We ran PBEsol on B2 MgLa (Pm-3m) (+1% uniaxial strain along [001]) and found that its ρλ figure of merit for basal-plane transport is 14.45 10⁻¹⁶ Ω m², its ρλ along the c-axis is 14.57 10⁻¹⁶ Ω m², its ΔE vs. the undeformed cell is 0.221 meV/atom and its longitudinal stress in uniaxial tension (+) or compression (−) is 0.229 GPa.

We ran r²SCAN on epsilon-HfH₂ (I4/mmm, No. 139) and found that its ρλ figure of merit for basal-plane transport is 19.46 10⁻¹⁶ Ω m² and its ρλ along the c-axis is 18.21 10⁻¹⁶ Ω m².

We ran PBEsol on kotulskite (PdTe) (P63/mmc) (-0.75% biaxial strain in the (0001) plane) and found that its ρλ figure of merit for basal-plane transport is 11.94 10⁻¹⁶ Ω m², its ρλ along the c-axis is 6.822 10⁻¹⁶ Ω m², its ΔE vs. the undeformed cell is 1.380 meV/atom and its mean in-plane stress σ_∥ (positive = tensile) is -1.356 GPa.

We ran r²SCAN on TaNbMo (I4mm, No. 107) (cell parameters taken from TaWMo) and found that its ρλ figure of merit for basal-plane transport is 5.559 10⁻¹⁶ Ω m² and its ρλ along the c-axis is 8.885 10⁻¹⁶ Ω m².

When bcc Rb ((111) biaxial strain, ε = +1.6%) is calculated with r²SCAN, the ρλ figure of merit for basal-plane transport is 26.86 10⁻¹⁶ Ω m², the ρλ along the c-axis is 26.96 10⁻¹⁶ Ω m², the ΔE vs. the undeformed cell is 0.737 meV/atom and the mean in-plane stress σ_∥ (positive = tensile) is 0.081 GPa.

We ran PBE on TiVCN (P3m1, No. 156) and found that its ρλ figure of merit for basal-plane transport is 24.68 10⁻¹⁶ Ω m² and its ρλ along the c-axis is 12.27 10⁻¹⁶ Ω m².

When TiRuCN (P3m1, No. 156) (cell parameters taken from TiNbCN) is calculated with PBEsol, the ρλ figure of merit for basal-plane transport is 9.853 10⁻¹⁶ Ω m² and the ρλ along the c-axis is 90.82 10⁻¹⁶ Ω m².

When Y₂C (R3̄m, No. 166) (uniaxially strained by +3% along [0001], zero transverse strain) is calculated with r²SCAN, the ρλ figure of merit for basal-plane transport is 15.45 10⁻¹⁶ Ω m², the ρλ along the c-axis is 56.38 10⁻¹⁶ Ω m², the ΔE vs. the undeformed cell is 7.116 meV/atom and the longitudinal stress in uniaxial tension (+) or compression (−) is 3.057 GPa.

We ran PBEsol on Pd (under uniaxial strain of +1.2% in the [001] direction) and found that its ρλ figure of merit for basal-plane transport is 4.095 10⁻¹⁶ Ω m², its ρλ along the c-axis is 4.048 10⁻¹⁶ Ω m², its ΔE vs. the undeformed cell is 0.710 meV/atom and its longitudinal stress in uniaxial tension (+) or compression (−) is 1.220 GPa.

We ran PBEsol on gamma-TiCu (P4/nmm, No. 129) and found that its ρλ figure of merit for basal-plane transport is 9.461 10⁻¹⁶ Ω m² and its ρλ along the c-axis is 13.84 10⁻¹⁶ Ω m².

We ran r²SCAN on alpha-NiS (P6₃/mmc, No. 194) (at p = 10 GPa) and found that its ρλ figure of merit for basal-plane transport is 15.22 10⁻¹⁶ Ω m² and its ρλ along the c-axis is 7.124 10⁻¹⁶ Ω m².

When rock-salt LaS ((001) biaxial strain, ε = -1.6%) is calculated with PBE, the ρλ figure of merit for basal-plane transport is 10.82 10⁻¹⁶ Ω m², the ρλ along the c-axis is 11.59 10⁻¹⁶ Ω m², the ΔE vs. the undeformed cell is 9.525 meV/atom and the mean in-plane stress σ_∥ (positive = tensile) is -3.803 GPa.